When CaPbBr$_4$ [Fdd2, no. 43] is calculated with r2SCAN, averaged at 300 K, the average hole effective mass is 2.24 mₑ.
When GaAsO$_4$ [I$\bar{4}$, no. 82] is calculated with a calculation of effective masses (r2SCAN on HSE06's structure, without spin-orbit coupling), the average hole effective mass is 9.20 mₑ, the DOS effective mass of electrons m$_{de}$ is 0.51 mₑ, the minimum directional electron effective mass is 0.48 mₑ, the heaviest principal electron mass is 0.54 mₑ, the splitting between the lowest and next conduction bands at the conduction band minimum is 4.54 eV and the hole density-of-states effective mass is 16.12 mₑ.
We ran r2SCAN+rVV10, averaged at 300 K on Ge$_3$Ir$_2$Te$_3$ [R$\bar{3}$, no. 148] and found that its average hole effective mass is 0.12 mₑ.
We ran r2SCAN+D4, averaged at 300 K on Cu$_2$WSe$_4$ [Pma2, no. 28] and found that its average hole effective mass is 0.93 mₑ.
We ran r2SCAN, averaged at 300 K on LiSbS$_2$ [Fdd2, no. 43] and found that its average hole effective mass is 0.18 mₑ.
When Pb$_2$GaNbO$_6$ [R3m, no. 160] is calculated with r2SCAN, averaged at 300 K, the average hole effective mass is 0.90 mₑ.
When ScOI [P4/nmm, no. 129] is calculated with r2SCAN, averaged at 300 K, the average hole effective mass is 0.59 mₑ.
When Sr$_3$P$_4$ [Fdd2, no. 43] is calculated with r2SCAN, averaged at 300 K, the average hole effective mass is 2.001 mₑ.